First-principles data

Ge3Sb6Se2STe9, 2D form; DFT (PBE) (remark: doubtful: it includes the strain energy of another functional's geometry); energy of mixing from GeSb2SeTe3 and GeSb2STe3 as such sheets: 1.752 meV/atom